DFT results

## CuCo4GaO8 in F-43m
r2SCAN results
E_form: -1.42 eV/atom

## Ge2LiN3 in Cmc2_1
r²SCAN+rVV10 results
E_form: -0.51 eV/atom

## CaGa4Ni in Cmcm
LDA results
calculated density: 6.46 g/cm³
signed distance to the hull of all other phases (positive above): 12 meV atom⁻¹
total density of states (TDOS) at E_F: 0.32 per eV per atom

## double perovskite CaMoO6Sr2, (11-1) slab
r2SCAN results
specific surface energy: 1.04 J m-2

## In5O12Y3 in Ia-3d
HSE06 results
atomic volume: 13.7 Å³/atom

## Mg3NZr3 in Fd-3m
r²SCAN+rVV10 results
remark: the magnetic order is undecided
maximum on-site magnetic moment: 0.11 μ_B
volume magnetization μ_0M: 0.09 T
magnitude of the spin polarisation of the Fermi-level density of states: 17 %

## Bi3O6Y in R-3
HSE06 results
calculated E_g^dir: 3.55 eV
calculated band gap in the presence of spin-orbit coupling: 3.03 eV

## B4Lu2O9 in P-1
HSE06 results
calculated energy gap: 7.72 eV

## CuPrSe3Sr in Pnma
HSE06 results
remark: 4f levels left out
calculated E_g^dir: 1.82 eV

## CN5Ti6 in C2/m
r2SCAN results
F adsorption energy (r2SCAN): -1.708 eV

## BaO4Tm2 in Cmcm
r2SCAN results
E_form: -3.63 eV/atom

## Mn2Pd3 in I4/mmm, (001) slab
r2SCAN results
specific surface energy: 1.40 J m-2